Simulation summary

| compound | method | remark | result |
|---|---|---|---|
| SiGe (Ge content 87.5%)–SiGe (Ge content 62.5%) heterointerface (substrate: Si₀.₅Ge₀.₅(001)) | HSE06 + SOC | - | CBO (Si₀.₃₇₅Ge₀.₆₂₅ relative to Si₀.₁₂₅Ge₀.₈₇₅) -0.102 eV; VBO (Si₀.₁₂₅Ge₀.₈₇₅ relative to Si₀.₃₇₅Ge₀.₆₂₅) 0.261 eV; computed energy gap of Si₀.₁₂₅Ge₀.₈₇₅ 0.777 eV; computed energy gap of Si₀.₃₇₅Ge₀.₆₂₅ 0.936 eV |
| Gd₃Si₅/Si(110) interface, with Se segregation | DFT-r2SCAN | - | interfacial energy γ 0.72 J/m² |
| bcc Li(110)/trigonal SiO₂(011̄1) stack | r²SCAN+rVV10 | - | shortest nearest-neighbor distance across the interface 1.80 angstrom |
| Ni₃Nb in contact with a-ZrO₂ | DFT-r2SCAN | a learned potential made the glass | work function of the separated electrode 4.282 eV; unrelaxed work of separation 2.450 J/m² |